{"formula": "Fe", "sg": "I4/mmm", "case": "neutral Fe interstitial, under -1% of biaxial strain in the (001) plane, 32-atom cell, from the pure elements", "xc": "SevenNet-l3i5 (machine-learned potential)", "formation energy [eV]": 3.21}